DFT results

a-Si3N4 surface at coverages of 4.3 nm⁻² for NH2 and 4.3 nm⁻² for NH, surface N atom (bonded to H and Si, and to C of the adsorbate; donating an H bond to N; 0.6 Å below the adsorbate-free surface's top heavy atom) beside reacted hexafluorobutadiene (split into C4F5 (on N) and F (on Si)), at a coverage of 0.86/nm²; r2SCAN on r2SCAN+rVV10 geometries (remark: one small patch, and a learned potential made the glass; the surface is metastable, as it has a lower form; other products may be lower); Bader charge of N (ground state) -1.64 e; Bader charge of N (with the core hole, counting its charge) -1.44 e
wurtzite aluminium nitride, (V_{N} + Si_{Al}) complex, in the q = 0 charge state; DFT-r2SCAN (remark: the vacancy's electrons may be shared out unevenly); Bader charge of N (mean over 3 atoms 3.2 Å from the defect's centre) -2.39 e; Bader charge of Al (mean over 3 atoms 3.2 Å from the defect's centre) 2.40 e; Bader charge of Al (one atom 4.0 Å from the defect's centre) 2.40 e; Bader charge of N (mean over 2 atoms 4.0 Å from the defect's centre) -2.42 e
4H-SiC [P63mc], Cl on C's site next to N on C's site, 4H polytype, charge +2, on the C site with 4 Si at 1.88 to 1.90 Å, atom: N with 3 Si at 1.75 to 1.78 Å, part of the defect; DFT-r2SCAN; Bader charge of N (ground state) -2.25 e
Ru(0001), with a full layer of H in fcc hollows, N atom (in C11H24N3Zr, which has no bond to the surface; bonded to H, 2 C and Zr) of reacted ZrCp(NMe2)3 (turned into C11H24N3Zr (with H from the slab, with no bond to the surface)), coverage 0.99 per nm²; r2SCAN on r2SCAN+rVV10 geometries (remark: other products may be lower; the hole is probably overscreened in this small cell; a charge-transfer final state, so the main line may lie higher); Bader charge of N (with the core hole, counting its charge) -1.24 e; adsorbate's gain of Bader electrons with the core hole (which overstates the charge transfer) 0.53
Ir(111) with a quarter monolayer of O adsorbed at fcc hollows in a (2×2) pattern, N atom (bonded to 2 C and Ta; N-C 1.45 to 1.46 Å, N-Ta 2.04 Å; one of 2 alike) of intact adsorbed Ta(NMe2)5, at a coverage of 0.98/nm²; r2SCAN on r2SCAN+rVV10 geometries (remark: at best metastable, as a reacted form is lower); Bader charge of N (ground state) -1.26 e
wurtzite gallium(III) nitride, Ga_{i} center, charge +3, atom: N with 5 Ga at 1.95 to 2.14 Å, 1.9 Å from the defect; DFT-r2SCAN; Bader charge of N (ground state) -1.64 e; change in the Bader charge of N (from the perfect crystal) -0.03 e
NH-terminated TiN(111) (1 ML of NH on the sites of the next N layer), surface N atom (bonded to H and 3 Ti; level with the surface's top heavy atom; one of 12 alike); r2SCAN on r2SCAN+rVV10 geometries (remark: an idealized termination); Bader charge of N (ground state) -1.48 e; Bader charge of N (with the core hole, counting its charge) -1.33 e
hydroxylated α-cristobalite SiO2(101) (single silanols, 4.9 OH/nm²), N atom (in C10H29N4Ta; bonded to 2 C and Ta) of reacted Ta(NtBu)(NMe2)3 (turned into C10H29N4Ta (with H2 from the slab, on O)), at a coverage of 0.61/nm²; r2SCAN on r2SCAN+rVV10 geometries (remark: other products may be lower); Bader charge of N (ground state) -1.25 e; Bader charge of N (with the core hole, counting its charge) -1.18 e; adsorbate's gain of Bader electrons with the core hole (which overstates the charge transfer) 0.14
cubic boron nitride, (V_{B} + C_{B}) complex, in the q = -2 charge state; DFT-r2SCAN; Bader charge of N (one atom 2.8 Å from the defect's centre) -2.20 e; Bader charge of B (mean over 4 atoms 3.3 Å from the defect's centre) 2.20 e; Bader charge of B (one atom 3.8 Å from the defect's centre) 2.20 e
monoclinic HfO2(001) hydroxylated to 7.6 bridged OH groups/nm², N atom (in C6H16HfN2; bonded to 2 C and Hf, and to Hf of the surface) of the adsorbed product of the step O-H* + O-Hf(NEtMe)3* → (O)2Hf(NEtMe)2* + HNEtMe (earlier: Hf(NEtMe)4 binds at O-H and loses NEtMe as HNEtMe), at a coverage of 0.95/nm²; r2SCAN on r2SCAN+rVV10 geometries (remark: the product may have lower forms); Bader charge of N (ground state) -1.29 e; Bader charge of N (with the core hole, counting its charge) -1.21 e; adsorbate's gain of Bader electrons with the core hole (which overstates the charge transfer) 0.24
bare Co(0001), N atom (in C6H18N3Si; bonded to 2 C and Si) of reacted SiH(NMe2)3 (split into C6H18N3Si (on Co) and H (on Co)), coverage 1.19 per nm²; r2SCAN on r2SCAN+rVV10 geometries (remark: other products may be lower; the hole is probably overscreened in this small cell); Bader charge of N (with the core hole, counting its charge) -1.31 e; adsorbate's gain of Bader electrons with the core hole (which overstates the charge transfer) 0.68
silicon (100) surface (2×1) whose dimers each carry one hydrogen atom and one OH group, with all the groups on the same side of the row, N atom (in C5H9N2, which has no bond to the surface; bonded to 3 C; one of 2 alike) of reacted 1,3-dimethylimidazol-2-ylidene (turned into C5H9N2 (with H from the slab, with no bond to the surface)), at a coverage of 0.85/nm²; r2SCAN on r2SCAN+rVV10 geometries (remark: other products may be lower); Bader charge of N (ground state) -1.35 e; range of the initial-state N 1s shifts over the like atoms (highest less lowest) 0.16 eV
clean W(110), N atom (in C5H16NSi2; bonded to H and 2 Si, and to W of the surface) of reacted SiMe3(NHSiMe3) (split into C5H16NSi2 (on W) and CH3 (on W)), at a coverage of 0.88/nm²; r2SCAN on r2SCAN+rVV10 geometries (remark: other products may be lower); Bader charge of N (ground state) -1.90 e; Bader charge of N (with the core hole, counting its charge) -1.59 e; adsorbate's gain of Bader electrons with the core hole (which overstates the charge transfer) 0.60